Calculated properties

Crystal, Case, Method, net Bader charge of the adsorbate [e], Change in surface work function after adsorption [eV], Wavenumber of the stiffest harmonic adsorbate mode [cm^-1]
Rh(hfac)(CO)2 adsorbed on Rh(211) precovered with 5.6 NH per nm², "1.78 nm² cell, hfac: hexafluoroacetylacetonate", rev-vdW-DF2, -1.13, 0.89, 3035